Computed values

According to LAK on r2SCAN geometries, a Ga atom (bonded to 4 O; 3.32 Å from the defect) at interstitial H (charge +1; as a hydroxyl; nearest metals Ga at 2.5 Å, In at 2.7 Å, In at 2.7 Å, In at 2.8 Å and Zn at 3.1 Å) in low-density amorphous InGaZnO4 (5.53 g/cm³) (remark: such values missed their lab check; a learned potential made the glass; the sign means little, as η is near 1) has a quadrupole coupling C_Q of ⁷¹Ga of 16.4 MHz.